DFT results

| compound | symmetry | functional | enthalpy of formation [eV/atom] |
|---|---|---|---|
| ordered SnS0.25Se0.5Te0.25 | P4/mmm, tetragonal | MACE-MPA-0 (machine-learned potential) | -0.38 |
| Pt5GaAs | P4/mmm, tetragonal | r2SCAN | -0.39 |
| ordered In0.75Ga0.25As0.5Sb0.5 | Amm2, orthorhombic | PBEsol | -0.11 |
| C16H11IO | P1, triclinic | r²SCAN+D3(BJ) | -0.08 |